Calculated properties

compound, space group, system, theory, remark, result
cubic perovskite MoBaO3, Pm-3m, "Mo-site Te, site fraction 1/8", r²SCAN, -, electronic density of states near the Fermi level (within about 0.4 eV) 0.374 states/eV per atom
4Ha-tantalum diselenide, -, "Se-site Sn (site 1 of 4), site fraction 1/32", rVV10, "doubtful: the cells may differ in a second way, such as a distortion that only some of them made, so their differences needn't come from the stated change", electronic density of states near the Fermi level (within about 0.4 eV) 0.560 states/eV per atom
Au3V, I4/mmm, -, BEEF-vdW, -, electronic density of states near the Fermi level (within about 0.4 eV) 0.885 states/eV per atom; highest spin moment of any atom 2.373 μB
6H-BaFeO3, P63/mmc, "Ge substituting for Fe (site 1 of 2), 1 in 6", GGA-PBEsol, -, electronic density of states near the Fermi level (within about 0.4 eV) 0.336 states/eV per atom; spin polarization near the Fermi level -77.43 %; total magnetic moment per cell 14 μB; highest spin moment of any atom 3.382 μB
Hf4C3S, R-3m, "neutral O interstitial, 32-atom host supercell", GGA-PBEsol, -, electronic density of states near the Fermi level (within about 0.4 eV) 0.200 states/eV per atom
face-centered cubic silver, -, "substitutional Ir dopant, site fraction 1/27", LDA, doubtful, electronic density of states near the Fermi level (within about 0.4 eV) 0.275 states/eV per atom
V2RuSi2, P4/mbm, -, r²SCAN, -, electronic density of states near the Fermi level (within about 0.4 eV) 0.890 states/eV per atom
Zn4SrGe3, P4/mmm, -, r2SCAN+rVV10+SOC, -, electronic density of states near the Fermi level (within about 0.4 eV) 0.203 states/eV per atom
Ag2Mg3Sr2, C2/m, -, MS0, -, electronic density of states near the Fermi level (within about 0.4 eV) 0.525 states/eV per atom
RhSc6Te2, P31m, "neutral Sc on the Te site, 27-atom host supercell", HSE, -, electronic density of states near the Fermi level (within about 0.4 eV) 0.688 states/eV per atom
PdCo8, I4/mmm, -, GGA-PBEsol, -, electronic density of states near the Fermi level (within about 0.4 eV) 1.080 states/eV per atom; spin polarization near the Fermi level -62.21 %; highest spin moment of any atom 1.723 μB
AuPt2Mg3, P4/mmm, "neutral Pt vacancy, 54-atom host supercell", r²SCAN, -, electronic density of states near the Fermi level (within about 0.4 eV) 0.249 states/eV per atom
Cr3MnGa2, P4mm, -, r2SCAN+rVV10, -, electronic density of states near the Fermi level (within about 0.4 eV) 0.719 states/eV per atom
ULiN2, I41/amd, -, PBEsol+SOC, doubtful, electronic density of states near the Fermi level (within about 0.4 eV) 0.874 states/eV per atom; highest spin moment of any atom 0.572 μB; maximum absolute site-resolved orbital moment m_orb 0.644 μB
Cu4RhCa, F-43m, "Cu-site Zn, site fraction 1/16", LDA, -, electronic density of states near the Fermi level (within about 0.4 eV) 0.437 states/eV per atom
CaLa2Zn, P4/mmm, "neutral La-on-Ca antisite, 32-atom cell", HSE, -, electronic density of states near the Fermi level (within about 0.4 eV) 0.861 states/eV per atom